Crystal  Symmetry  Case  Method  Remark  Result
PdNi6Sn4  P3m1  -  r²SCAN  -  density of states within about 0.4 eV of the Fermi level 0.564 states/eV per atom
Fe2Si  P-3m1  (0001) biaxial strain, ε = +0.5%  MACE-MPA-0 (machine-learned potential)  -  energy relative to the unstrained cell 0.788 meV/atom; mean in-plane stress, positive in tension 2.275 GPa
NdOI  P4/nmm  with the lattice vectors of NdOAt  r²SCAN+D3(BJ)  doubtful: the cell isn't fully relaxed  density of states within about 0.2 eV of the Fermi level 1.224 states/eV per atom; spin polarisation near the Fermi level 100 %; largest spin moment on one atom 2.732 μB
CrBaS2  P4/nmm  (001) in-plane biaxial strain of +3%, no out-of-plane cell relaxation  WC  -  density of states within about 0.2 eV of the Fermi level 0.166 states/eV per atom; spin polarisation near the Fermi level 84.90 %; largest spin moment on one atom 3.711 μB
Ga2PdNiZr8  P422  -  PBEsol  without LO-TO splitting  highest zone-center phonon frequency 237 cm-1
ordered CrS1.5Se0.5  P3m1  (0001) biaxial strain, ε = +1%  r²SCAN+D3(BJ)  -  energy relative to the unstrained cell 2.542 meV/atom; mean in-plane stress, positive in tension 2.424 GPa
ordered Mg0.375Hg0.625S0.875Se0.125  P3m1  -  PET-OMat-S (machine-learned potential)  -  volume 25.9 Å³/atom
AlMo4GeC2  P-6m2  (10-10) biaxial strain, ε = +1.2%  PBEsol  -  volume 13.2 Å³/atom